DFT results

When a gallium vacancy next to an interstitial fluorine atom in wurtzite GaN (P6_3mc) (charge -1, spin 1/2, about C1 symmetry, nucleus: Ga with 4 N at 1.94 to 1.95 Å, 4.69 Å from the atom with the most spin) is calculated with PBEsol on HSE06 geometries (remark: rough, as it's sensitive to the k-mesh; the isotropic part lacks core polarization), the isotropic hyperfine parameter a(⁶⁹Ga) is 12.2 MHz and the ⁶⁹Ga anisotropic hyperfine parameter b (A∥ = a + 2b) is 1.98 MHz. We ran r2SCAN+rVV10 on the reaction O-H* + Ti(NMe2)4 → O-Ti(NMe2)3* + HNMe2 (Ti(NMe2)4 = tetrakis(dimethylamido)titanium) on amorphous HfO2 surface with an OH density of 6.7 nm⁻² (surface cell area 1.19 nm²) (remark: this method missed its lab check on barriers; includes a rearrangement of the surface; one patch of a glass that a learned potential made; other bonds change too) and found that its activation energy from the adsorbed state is 0.11 eV. When the reaction GeH3SiH3(g) → GeH3* + SiH3* (dissociative adsorption; the two halves go to opposite ends of two neighbouring dimers) at whichever two nearby dimer atoms give the lowest path (bare Si and bare Si) on clean Si(001)-2×1 (2.36 nm² cell) is calculated with RPBE//r2SCAN+rVV10 (remark: r2SCAN+rVV10 missed its lab check on barriers; other bonds change too), the activation barrier relative to the adsorbed state is 0.27 eV, the transition state energy with respect to the isolated reactants is 0.32 eV, the reverse barrier height E_b,rev is 2.75 eV and the overall energy barrier (largest rise from any state to a later one) is 0.32 eV. When a Cl atom (bonded to W) of intact adsorbed WOCl4 on pristine (010) facet of Pnma NiSi (smallest lattice constant b) (surface coverage 0.89 nm⁻²) is calculated with r2SCAN ΔSCF on r2SCAN+rVV10 geometries (remark: its lab check passed, but had no case like this; the thin slab distorts; the surface is metastable, as it has a lower form; at best metastable, as a reacted form is lower; a charge-transfer final state, so the main line may lie higher), the Cl 2p3/2 core-level binding energy relative to E_F (calibrated against one experimental peak) is 197.89 eV. When Cu(132) (Fm-3m) (off-cut from (111), not reconstructed) is calculated with RPBE on rescaled PBEsol geometries (remark: not checked against measurements), the surface energy γ is 1.3 J m-2. In the lab, Cu (Fm-3m) shows a mean surface energy of 1.67 J/m² (solid-vapour, used for boundary data at 1065 C). When an O atom (neighbours Ga at 1.79 Å (which has 4 O), Zn at 1.90 Å (4 O), In at 2.06 Å (6 O)) in a-InGaZnO (In:Ga:Zn = 4:1:1) (defect-free, melt-quenched sample 1) is calculated with r2SCAN ΔSCF (remark: not checked against measurements; a learned potential made the glass), the O 1s chemical shift in binding energy, referenced to the average of all O sites in the defect-free film is 0.45 eV. When the dissociation of adsorbed SiH2F into adsorbed SiH2 and F on Ru(0001) is calculated with optB88-vdW//rev-vdW-DF2 (remark: not checked against measurements), the reaction energy at infinite separation of the adsorbed species is 1.03 eV. When NiAl(110), Al/Ni-terminated: cyclo[CH(CH2CH3)CH2CH2CH2CH2]* → cyclo[C(CH2CH3)CH2CH2CH2CH2]* + H* is calculated with rev-vdW-DF2 (remark: not checked against measurements), the reaction energy at infinite separation of the adsorbed species is 0.88 eV. When gaseous IrCl2(NH2) (name: amidodichloroiridium) is calculated with ωB97M-V//ωB97X-D3(BJ), the weight of Ir-centered 5d orbitals in the relaxed anion's excess-electron orbital is 79 %, the weight of Cl-centered 3p orbitals in the relaxed anion's excess-electron orbital is 20 % and the √⟨r²⟩ of the excess-electron orbital at the anion's equilibrium structure is 1.6 Å. We ran DFT-r2SCAN on an In atom (bonded to 6 O; 3.74 Å from the defect) at interstitial H (charge -1; as a hydroxyl; nearest metals In at 2.6 Å, In at 2.6 Å, In at 2.6 Å, In at 2.8 Å and In at 3.1 Å) in amorphous In-Ga-O with In:Ga = 3:1 (remark: such values missed their lab check, which had only other elements; a learned potential made the glass; it may ionize in a larger cell; metals trap two of the electrons, and in HSE06 such forms are almost never as stable as charge +1; includes a lasting rearrangement of the glass) and found that its indium-115 quadrupolar coupling C_Q is 201 MHz and its EFG asymmetry parameter η is 0.54. When substitutional carbon on the boron site in BN (F-43m) (most stable configuration of each charge state) is calculated with DFT-r2SCAN (remark: not checked against measurements), the (+/-) defect level above the top of the valence band is 4.53 eV, the pressure derivative of the (+1/-1) level position above the valence-band maximum is 15 meV/GPa and the d(E_C − E_T)/dp, +1/-1 level is -11 meV/GPa. We ran r2SCAN-D4//ωB97X-D3(BJ) on the product-side complex along the gas-phase abstraction path from RuOF4 + CH3 to RuOF3 + CH3F (spin-1/2 state) (remark: not checked against measurements) and found that its enthalpy at 298 K with respect to the infinitely separated reactants is -174.1 kJ mol⁻¹. We ran ωB97M(2)//PBE0-D3(BJ) on the gas-phase reaction Sn(C5Me5)2 → Sn(C5Me5) + C5Me5 (remark: not checked against measurements) and found that its DH_298 (bond dissociation enthalpy) is 253.8 kJ mol⁻¹. When host Ga-O bond close to the interface of an amorphous HfO2 film on amorphous InGaZn4O7 (2.1 Å into the amorphous InGaZn4O7 from interface 1, total charge 0, reaction: Ga-O + H2 → Ga-H + H-O) is calculated with DFT-r2SCAN (remark: one path at one site in one model; the products have a lower arrangement; only H's modes are counted; not checked against measurements), the ZPE(TS) − ZPE(initial state), H isotope is -0.062 eV, the ZPE correction to the forward barrier (D) is -0.044 eV, the zero-point correction to the reverse barrier with hydrogen is -0.115 eV, the zero-point contribution to the barrier of the back reaction with deuterium is -0.081 eV, the change in reaction energy due to zero-point energy, for hydrogen is 0.053 eV and the reaction ZPE change, products minus reactants, with D is 0.037 eV. When an N atom (bonded to 3 Ir of the surface) of adsorbed atomic N on Ir(111) (clean surface) (surface coverage 0.98 nm⁻²) is calculated with r2SCAN ΔSCF on r2SCAN+rVV10 geometries, the N 1s core-level binding energy relative to E_F (calibrated against one experimental peak) is 397.48 eV. We ran scalar-relativistic MP2 on the isolated neutral Br–Hg diatomic system (lowest electronic state found, head-on collision, vs. center-of-mass energy) (remark: not checked against measurements) and found that its r_min(E = 1000 eV) is 0.705 Å and its r_min(E = 3000 eV) is 0.515 Å. When substitutional carbon on the silicon site next to substitutional phosphorus on the silicon site in beta-Si3N4 (defect charge of -1) is calculated with DFT-r2SCAN (remark: such values missed their lab check), the initial-state ΔE_B(N 1s) w.r.t. perfect crystal (one atom at r = 4.4 Å from defect center, higher-valued of 2 site types at this r) is -0.85 eV, the initial-state Si 2p core-level binding energy shift relative to the pristine crystal for an atom 4.8 Å from the defect center is -0.27 eV and the initial-state N 1s core-level binding energy shift relative to the pristine crystal for an atom 5.5 Å from the defect center is -0.90 eV. When Zr lattice-matched in-plane to an V(100) substrate is calculated with DFT-PBEsol (remark: the same calculation in r2SCAN+rVV10 missed its lab check on wetting), the differential formation energy per atom of monolayer 1, unstrained bulk metal reference (wetting if negative) is -0.45 eV, the incremental formation energy per atom of layer 2 vs. unstrained bulk metal is 0.30 eV, the incremental formation energy per atom of layer 3 vs. unstrained bulk metal is -0.13 eV, the formation energy of the first monolayer per unit area, from the bulk metal and the bare substrate is -0.83 J m-2, the per-atom atomization energy of the first adsorbed monolayer, to free atoms and the bare substrate is 7.24 eV and the energy per atom to bury the first monolayer beneath the top substrate layer is 1.36 eV. When InAs (F-43m) with Sn on 1.56% of the In sites (2.8×10²⁰ cm⁻³) (periodic array of neutral dopants, at the undoped r2SCAN+rVV10 lattice, no spin-orbit coupling) is calculated with DFT-r2SCAN (remark: not checked against measurements), the valence-band shift ΔE_v relative to the undoped crystal, aligned at the host cores is -0.021 eV, the unfolded weight at the valence band edge E_v is 99 %, the tin character of the valence band edge is 0.2 %, the conduction-band shift ΔE_c relative to the undoped crystal, aligned at the host cores is -0.053 eV, the Bloch spectral weight of the CB edge is 98 % and the Sn contribution to the conduction band minimum is 1.4 %. When the Si adatom on Si-terminated C54 TiSi2(111) (ideal cut, with a the shortest axis and c the longest) is calculated with DFT-r2SCAN (remark: not checked against measurements; another, rearranged cut of this plane is lower; the path runs obliquely to this direction), the Vineyard frequency prefactor, hop along [-110] is 9.1 THz and the imaginary frequency of the transition state for diffusion along [-110] (absolute value) is 2.2 THz. When substitutional yttrium on the germanium site in ordered Ge0.25Si0.75 (P-4m2) (chemically ordered alloy) is calculated with DD-RSH-CAM, the d_min(Y–Si), q = 0 is 2.73 Å, the Y off-site displacement, q = 0 is 0.93 Å, the d_min(Y–Si), q = -1 is 2.76 Å and the Y off-site displacement, q = -1 is 0.98 Å. When the Ba4Hf3O10 member of the Ruddlesden-Popper homologous series (relaxed to zero stress, I4/mmm symmetry) is calculated with r2SCAN+rVV10 (remark: not checked against measurements), the O character of the VBM is 0.99, the Hf contribution to the conduction band minimum is 0.88 and the Ba contribution to the conduction band minimum is 0.08. When the reaction O-H* + Ir(acac)3 → O-Ir(acac)2* + Hacac (first ligand exchange) on hydroxylated α-Al2O3(0001), with 15.3 bridging OH per nm² (1.37 nm² cell) is calculated with HSE06-D3(BJ)//r2SCAN+rVV10 (remark: r2SCAN+rVV10 missed its lab check on barriers; a higher saddle may lie on the way), the overall barrier height, largest energy difference between any state and a later, higher one, counting desorption is 2.89 eV. We ran DFT-HSE06 on a single O2 molecule in an interstitial position in amorphous 1:1 In-Zn oxide (site next to a void, relaxing at q = 0 to triplet O2 with no O–metal bonds, Fermi level at the CBM, referenced to gas-phase O2) (remark: a learned potential made the glass; not checked against measurements, and a related check on crystals missed; without dispersion; one site in one model) and found that its formation energy of the defect in the 0 charge state is 0.99 eV, its formation energy of the defect in the -1 charge state is 1.05 eV and its formation energy of the defect in the -2 charge state is 0.87 eV. We ran r2SCAN+rVV10 on the reaction Si-CH3 + H2O → Si-OH + CH4 of one molecule with one Si-CH3 bond in hydrogenated amorphous silicon carbon nitride (SiCN:H) with 39 at.% H (model composition Si36N22C28H54) (scissile bond of 1.85 Å chosen to give a low-energy product, attacked Si center bearing 2 N and 2 C, departing C bearing 3 H and 1 Si, angled 108°, 110° and 114° from that bond) (remark: the glass is a bond-switching model) and found that its zero-point contribution to the precursor-state energy (referenced to the gas-phase molecule and pristine glass) is 0.07 eV, its ΔZPE‡ relative to the separated gas molecule and glass host is -0.02 eV and its ΔZPE of reaction (free gas + empty glass → reacted glass + gas-phase by-product) is 0.01 eV. When α-cristobalite SiO2(101) with 4.9 single silanols per nm², after replacing 0.6 OH per nm² by F (1.63 nm² cell) is calculated with r2SCAN+rVV10, the ⟨q_Bader⟩ before modification, surface Si sites taking up 1 added F is 3.35 e, the mean Bader charge of surface Si bonded to 1 added F, after modification is 3.37 e, the d_bb(Si–O), mean over intact back bonds, before modification, surface Si bonded to 1 added F is 1.617 Å and the average length of the unbroken Si–O back bonds after surface modification, for surface Si atoms with 1 added F attached is 1.607 Å. When Zr(OH)3-OZr(OH)3 + NH2OH(aq) (Zr–O cleavage, attack via the etchant's O, ZrO2 cluster model) (direct reaction in 1 M etchant without forming an adduct, 3 extra explicit solvent waters) is calculated with r2SCAN-D4/SMD//B3LYP-D4 (remark: this method missed its lab check; includes the metal's uptake of water; the metal may hold too few waters; forms with a further bridge, which can be much lower, were left out), the reactant-complex free energy at 25 °C, referenced to the free reactants is -79.5 kJ mol⁻¹, the Gibbs energy of the transition state relative to the separated reactants (Zr-O forms and Zr-O breaks, 25 °C) is -32.3 kJ/mol and the ΔG of the product complex vs. separated reactants (25 °C) is -51.5 kJ mol⁻¹. When a Zn atom (bonded to 4 O; 3.81 Å from the defect) at an O vacancy holding two H (charge 0; as two H on metals; the missing O was bonded to 3 Ga; nearest metals Ga at 1.6 Å, Ga at 2.2 Å, Ga at 3.1 Å, Zn at 3.2 Å and Ga at 3.3 Å) in amorphous Ga-Zn-O with Ga:Zn = 2:1 is calculated with HSE06 on r2SCAN geometries (remark: such values missed their lab check; a learned potential made the glass), the QCC C_Q for Zn-67 is 22.1 MHz. When 4H-SiC(0001), with one H on each top Si atom, after replacing 12.2 H per nm² by F (0.98 nm² cell) is calculated with r2SCAN+rVV10 (remark: a rebuilt layer, which a real surface needn't reach; on the hexagonally stacked one of this polytype's two terraces), the mean net atomic charge (Bader) of added F with 1 Si neighbors is -0.86 e and the ⟨d(F–Si)⟩ for added F bonded to 1 Si is 1.581 Å. When the aqueous cleavage of the Si-O bond of Si(OSiH3)2(OH)-OH (a cluster model of SiO2) by HF with H3O⁺ (3 further explicit waters, etchant at 1 mol/L, its parts already together, associative path) is calculated with r2SCAN-D4/SMD//B3LYP-D4 (remark: this method missed its lab check), the reactant-complex free energy at 25 °C, referenced to the free reactants is 21.6 kJ mol⁻¹, the Gibbs free energy of the first transition state (Si-F bond formation and H transfer) relative to the separated reactants at 25 °C is 64.9 kJ mol⁻¹, the relative free energy ΔG of the adduct IM1 at 25 °C (separated reactants taken as zero) is 43.9 kJ mol⁻¹, the Gibbs free energy change from the separated reactants to the second intermediate, an adduct, at 25 °C is 39.2 kJ mol⁻¹, the Gibbs energy ΔG at 25 °C of the third intermediate (an adduct) referenced to infinitely separated reactants is 39.1 kJ mol⁻¹ and the ΔG of adduct intermediate IM4 with respect to the separate reactants at 25 °C is 23.2 kJ mol⁻¹. When the reactant complex in the gas-phase reaction of HCl with Si(O)(OSiH3)2 to give SiCl(OH)(OSiH3)2 (singlet; second reactant: a molecular model of a silanone, which is an Si=O; surface modeled: silica) is calculated with PW6B95-D3(BJ)//ωB97X-D3(BJ) (remark: not checked against measurements), the enthalpy at 298 K with respect to the infinitely separated reactants is -39.1 kJ mol⁻¹. We ran scalar-relativistic Hartree-Fock on the isolated neutral Tc–Ir diatomic system (lowest electronic state found, head-on collision, vs. center-of-mass energy) (remark: not checked against measurements; lacks spin-orbit coupling, which matters here) and found that its r_min(E = 3 eV) is 1.988 Å, its r_min(E = 10 eV) is 1.678 Å, its r_min(E = 30 eV) is 1.424 Å and its r_min(E = 100 eV) is 1.178 Å.